Simulation summary

1. bare Mo(110), surface Mo atom (bonded to 10 Mo, and to F of the adsorbate; 0.2 Å above the adsorbate-free surface's top heavy atom; one of 3 alike) beside intact adsorbed TiF4, coverage 0.89 per nm²: r2SCAN+rVV10 lower end of the Mo–Mo bond-length range 2.67 angstrom, length of the longest molybdenum–molybdenum bond 3.21 angstrom, Mo–F bond length to the adsorbate 2.12 angstrom